First-principles data

Q: What does rev-vdW-DF2 give for CH2NH2 on Mo(321)?
A: The shortest C–Mo bond length between adsorbate and surface is 2.36 Å, the shortest N–Mo bond length between adsorbate and surface is 2.16 Å, the r(C–H) within the adsorbate is 1.10 Å, the r(C–N) within the adsorbate is 1.49 Å and the r(N–H) within the adsorbate is 1.02 Å.

Q: What does rev-vdW-DF2 give for the Mo2N(001) slab (β phase, Mo/N termination) with CH2C(C)NH2 adsorbed (remark: the program warned about an electronic state)?
A: The shortest C–Mo bond length between adsorbate and surface is 2.06 Å, the shortest N–Mo bond length between adsorbate and surface is 2.24 Å, the length of the longest C-C bond within the adsorbed species is 1.43 Å, the r(C–H) within the adsorbate is 1.09 Å, the r(C–N) within the adsorbate is 1.46 Å and the r(N–H) within the adsorbate is 1.02 Å.

Task: estimate the rev-vdW-DF2 result for CH3NCH2 adspecies on the Si termination of Mo3Si(110).
Answer: shortest C–Mo bond length between adsorbate and surface 2.26 Å, shortest N–Si bond length between adsorbate and surface 1.83 Å, shortest N–Mo bond length between adsorbate and surface 2.27 Å, r(C–H) within the adsorbate 1.10 Å and longest C–N bond in the adsorbed species 1.49 Å